First-principles data

- OH-terminated α-cristobalite SiO2(101) with 4.9 OH nm⁻² as single silanols, reaction O-H* + GeF4 → O-GeF3* + HF (first ligand exchange), simulation cell of area 1.63 nm²: HSE06-D3(BJ)//r²SCAN+rVV10 with a ωB97M-V cluster correction (remark: r2SCAN+rVV10 missed its lab check on barriers; the saddle covers only part of the step) activation energy from the adsorbed state 0.56 eV, transition-state energy relative to the separated reactants -0.03 eV, overall ΔE‡ including the desorption step (greatest rise from any state to any that follows it) 0.56 eV
- NbB2 in P6/mmm, Pt on Nb's site: r²SCAN QTAIM atomic charge q(Pt) -0.40 e, Pt site moment, m(Pt) 0 Bohr magnetons, trace of the relaxation volume tensor 3.9 Å^3, minimum Pt-B distance 2.18 Å, minimum Pt-Nb distance 2.64 Å